First-principles data

rev-vdW-DF2//r²SCAN+rVV10 gives the etch step (*Si)2(*SiF)Si• + F2(g) → (*Si)2(*SiF)SiF + F(g) (the dangling bond taking F from F2) on Si(100)-(2×1):F with one F on each dimer atom (A = 1.18 nm² per surface cell) (remark: not checked against measurements; other bonds change too; the path was followed in a higher electronic state) a reaction energy (from the separated reactants to the adsorbed products, before desorption) of -7.39 eV and a desorption energy of the gaseous product of 3.83 eV.
DFT (PBEsol) predicts that layered hexagonal (held flat) AlN with Zn on 8.33% of the cation sites and Si on 8.33% of the cation sites (clamped to the wurtzite phase's (0001) plane at +1% biaxial strain, one quasi-random Al40Zn4Si4N48 cell) (remark: not checked against measurements) has a lattice constant a of 3.140 Å and a lattice constant c of 4.408 Å.
DFT (LDA) gives an SnS-type monolayer of SnS (at +2% strain along the zigzag axis with the other axis held, relaxed from a polar start) (remark: not checked against measurements; the polar form has no barrier to reversal; another form is lower than the polar one) a valence band maximum relative to the vacuum above of -4.647 eV and a conduction band minimum relative to the vacuum above of -3.513 eV.
r²SCAN+rVV10 with HSE06 band edges gives palladium on the molybdenum site (Pd_Mo) in molybdenite (MoS2) (No. 194) (under the most favourable growth conditions for the dopant, Δμ_Pd = -0.85 eV and Δμ_Mo = -2.79 eV relative to the elemental phases) (remark: a lower state may be missing; not checked against measurements) a formation energy with Fermi level at valence band top (charge -1) of 3.92 eV, a formation energy with Fermi level at valence band top (charge -2) of 5.25 eV and a formation energy with Fermi level in mid gap of 3.18 eV.
harmonic transition-state theory on optB88-vdW//rev-vdW-DF2 gives the reaction SiBrI3* → SiBrI2* + I* on Si-terminated hexagonal MoSi2(10-11) (remark: the same calculation in rev-vdW-DF2 missed its lab check on barriers; the surface itself rearranges) a log10 of the backward rate constant in s⁻¹ (300 °C, per site at unit coverages) of -3.2.
DFT (r2SCAN) predicts that an O atom (bonded to 3 Ga; 3.87 Å from the defect) at an O vacancy (charge 0; the missing O was bonded to 3 In; nearest metals In at 1.8 Å, In at 2.0 Å, In at 2.6 Å, Ga at 3.4 Å and Ga at 4.0 Å) in amorphous In-Ga-Zn-O (In:Ga:Zn = 1:2:1) (remark: such values missed their lab check; a learned potential made the glass; includes a lasting rearrangement of the glass) has a quadrupole coupling C_Q of ¹⁷O of 6.01 MHz and a field-gradient asymmetry η of 0.37.
RPBE predicts that W (No. 229) (compressed along the [110] axis, cell otherwise free to relax) has a true compressive stress (at 0.8% compressive strain) of 3.00 GPa, a true compressive stress (at 2% compressive strain) of 7.58 GPa, a true compressive stress (at 4% compressive strain) of 15.5 GPa, a true compressive stress (at 6% compressive strain) of 23.0 GPa, a true compressive stress (at 8% compressive strain) of 30.1 GPa and a true compressive stress (at 10% compressive strain) of 35.0 GPa.
r²SCAN+rVV10 predicts that polar orthorhombic (Pca21) ZrO2 with Sc on 12.5% of the cation sites and F on 6.25% of the anion sites (stress-free, one quasi-random Zr28Sc4O60F4 cell, uniform polarization reversal with the polar and spacer layers swapping roles) has a volume per cation site (at the transition state) of 34.13 Å³ and a calculated band gap (at the transition state) of 4.54 eV.
hybrid DFT (HSE06) predicts that tetragonal (P42/nmc) HfO2 with In on 12.5% of the cation sites and compensating vacancies on 3.12% of the O sites (stress-free, one quasi-random Hf28In4O62 cell) (remark: not checked against measurements; the tetragonal cell is distorted, and is tetragonal only on average) has a shortest edge of the pseudocubic cell of 5.091 Å, a middle edge of the pseudocubic cell of 5.095 Å and a longest edge of the pseudocubic cell of 5.144 Å.
r²SCAN + defect scattering theory predicts that a chlorine interstitial defect (Cl_i) in AlOs (No. 221) (remark: not checked against measurements; spin-orbit coupling would change it) has a residual resistivity in the dilute limit of 5.25 μΩ cm per at.%.
hybrid DFT (HSE06) gives tin on the zirconium site (Sn_Zr) in m-ZrO2 (most favourable atomic arrangement for each defect charge) (remark: not checked against measurements) a change in formation energy at a hydrostatic volume change of -1.5% (charge -2, Fermi level at the valence band top) of 272 meV, a change in formation energy at a hydrostatic volume change of +1.5% (charge -2, Fermi level at the valence band top) of -253 meV, a change in formation energy at -2% biaxial strain in the (001) plane (charge -2, Fermi level at the valence band top) of 534 meV, a change in formation energy at +2% biaxial strain in the (001) plane (charge -2, Fermi level at the valence band top) of -550 meV, a change in formation energy at -1% strain under uniaxial stress along [100] (charge -2, Fermi level at the valence band top) of 147 meV and a change in formation energy at +1% strain under uniaxial stress along [100] (charge -2, Fermi level at the valence band top) of -152 meV.
DFT (r2SCAN) gives a vacancy–hydrogen defect pair (V_O–H_i) in beta-Ga2O3 (No. 12) (4-fold Ga-coordinated O site, mean distance 2.01 Å, total magnetic moment 0 μB for q = +3 and 1 μB for q = +2, metastable configuration for q = +2) (remark: one charge is never the lowest (negative U); the pair isn't bound at some charges; this method missed its lab check) a transition level above valence band (+3/+2) of 2.61 eV and a transition level below conduction band (+3/+2) of 0.41 eV.
rev-vdW-DF2 predicts that Ti(CH3)Cl2 adsorbate on Al3Ti(110), Al-terminated has a longest Ti-Cl bond length within the adsorbate of 2.45 Å.
BEEF-vdW on rescaled rev-vdW-DF2 geometries predicts that Sb substituting for one Mo atom 4.0 Å beneath the stepped Mo(321) surface (remark: the same calculation in rev-vdW-DF2 missed its lab check on pure metals) has a substitution energy (Sb taken from gaseous SbH3 minus 3/2 H2, Mo returned to solid Mo) of -0.50 eV.
TASK predicts that interstitial H near the interface of pseudomorphic Al0.25Ga0.75N on GaN(0001) (2.5 Å into the Al0.25Ga0.75N from interface 1, the Ga face, (0001), of GaN against Al0.25Ga0.75N, bonded to 1 N at charge +1, bonded to 3 Ga at charge -1) (remark: one site in one model; the same calculation in HSE06 missed its lab check) has a transition level above valence band of GaN (+1/-1) of 2.32 eV.
optB88-vdW//rev-vdW-DF2 predicts that the surface reaction Zn(C2H5)(ads) + H(ads) → Zn(ads) + C2H6(ads) on Cu(111) (remark: the same calculation in rev-vdW-DF2 missed its lab check) has an activation barrier from the separately adsorbed reactants of 1.48 eV.
optB88-vdW//PBE0-D3(BJ) gives the gas-phase reaction Al(CH2CHCH2)Cl2 → AlHCl2 + CH2CCH2 (remark: not checked against measurements) a reaction enthalpy at 298 K of 150.0 kJ/mol.
DFT (PBEsol) gives the band of the symmetric N-H stretch of weakly hydrogen-bonded NH2 bonded to Al and Hf (one mode per cell) at the reacting site after the step N-H* + Hf(NMe2)4 → N-Hf(NMe2)3* + HNMe2 on AlN(10-10) surface with each top-layer Al capped by one NH2 and each top-layer N by one H (A_cell = 0.9 nm²) (remark: the product may have lower forms) a mean length of the stretching bonds of 1.035 Å.
rev-vdW-DF2 gives trisilylamine adsorbed on bare Pt(111) (coverage 0.94 per nm², reacted: split into Si3NH3 (on Pt) and 6 × H (on Pt), 6 Si-H bonds opened) (remark: the same calculation in r2SCAN+rVV10 missed its lab check) a reactive adsorption energy from the gas (negative if exothermic) of -6.61 eV.
rev-vdW-DF2 gives Sb in place of one N atom in the top plane of the TiN(100) surface (optimized geometry has Sb off its nominal site) a height of Sb above the clean surface's top atoms of 1.66 Å, a displacement of Sb from the lattice site of 1.66 Å, a distance from Sb to the nearest Ti of 2.84 Å, a distance from Sb to the nearest N of 3.46 Å, a Bader charge of Sb of -0.99 e and a largest displacement of a host atom of 0.15 Å.
r²SCAN+rVV10 gives tetragonal HfO2 in P42/nmc with Al at 12.5% and Ge at 6.25% of the cation sites and O vacancies at 3.12% of the O sites for charge neutrality (σ = 0, single SQS configuration, Hf26Al4Ge2O62) (remark: not checked against measurements; the tetragonal cell is distorted, and is tetragonal only on average) a mean optical permittivity of 4.47.
DFT (r2SCAN) predicts that an In atom (bonded to 5 O; 3.27 Å from the defect) at interstitial H (charge +1; as a hydroxyl; nearest metals Zn at 2.5 Å, In at 2.6 Å, In at 2.7 Å, In at 2.9 Å and In at 3.2 Å) in amorphous In-Ga-Zn-O (In:Ga:Zn = 2:1:1) (remark: not checked against measurements; a learned potential made the glass; without the cell's charged background, about 0.2 eV higher per unit of positive charge; with the core hole its sign may differ) has an initial-state In 1s binding-energy shift (relative to its element's mean in the defect-free film) of 0.03 eV and an initial-state In 1s binding-energy shift (relative to the same atom without the defect) of 0.06 eV.
scalar-relativistic MP2 predicts that the Cd–Ba pair (neutral atoms, isolated) (lowest-energy state found, with respect to the isolated atoms) (remark: not checked against measurements) has an interaction energy (1.8 Å apart) of 14.95 eV, an interaction energy (2 Å apart) of 8.270 eV, an interaction energy (2.2 Å apart) of 4.876 eV, an interaction energy (2.4 Å apart) of 2.924 eV, an interaction energy (2.6 Å apart) of 1.780 eV and an interaction energy (2.8 Å apart) of 1.125 eV.
HSE06 on r²SCAN geometries predicts that an O atom (bonded to 2 Ga and 1 Zn; to 3 Ga without the defect; 3.20 Å from the defect) at an O vacancy holding one H (charge -1; as H on metal; the missing O was bonded to 1 In, 2 Ga and 1 Zn; nearest metals Zn at 1.5 Å, Ga at 1.8 Å, Ga at 2.1 Å, Zn at 2.6 Å and In at 3.6 Å) in amorphous In-Ga-Zn-O (In:Ga:Zn = 2:3:1) (remark: such values missed their lab check; a learned potential made the glass; metals trap two of the electrons, and in HSE06 such forms are almost never as stable as charge +1; the sign means little, as η is near 1) has a quadrupole coupling C_Q of ¹⁷O of 4.69 MHz.